DFT results

HISS run on an O vacancy with added 2 H near the interface of amorphous SiO2 on amorphous InGaZnO4, 0.8 Å into the amorphous InGaZnO4 from interface 1 (remark: one site in one model; the passivant doesn't stay bonded at the defect; includes a wider rearrangement of the stack; an unsure charge correction; its depth differs with its charge; the same calculation in HSE06 missed its lab check) finished: trap energy E_T − E_V for the +4/+2 transition, with respect to the a-InGaZnO4 valence band = 3.42 eV
HSE06 run on O vacancy with 2 added H atoms near the amorphous Al2O3/amorphous InGaZnO4 interface, 1.5 Å into the amorphous InGaZnO4 from interface 1 (remark: one site in one model; one charge is only metastable; the passivant doesn't stay bonded at the defect; includes a wider rearrangement of the stack; this method missed its lab check) finished: trap energy E_T − E_V for the +4/+3 transition, with respect to the a-InGaZnO4 valence band = 3.86 eV